## tetragonal intermetallic MgPt₂Ga (P4/mmm), neutral magnesium-on-platinum antisite, 32 atoms/cell
r²SCAN results
mean outward shift of the defect site's first shell of neighbours: 0.028 Å
largest shift of a host atom: 0.090 Å

## trigonal iron germanide Fe₅Ge (P3̄m1), neutral iron-on-germanium antisite, 36 atoms/cell
r²SCAN results
mean outward shift of the defect site's first shell of neighbours: -0.045 Å
largest shift of a host atom: 0.050 Å